Calculated properties

Compound & Symmetry & Functional & Result \\
\hline
Lu2RhCl2 & P-3m1 & r²SCAN+rVV10 & highest plasma frequency of any direction 3.04 eV; difference between the highest and the lowest plasma frequency 2.33 eV \\
tetragonal Lu₇Zr₃Sb₇ & P4/nmm, #129 & r²SCAN+rVV10 & highest plasma frequency of any direction 2.87 eV; ratio of the middle to the lowest plasma frequency 5.5 \\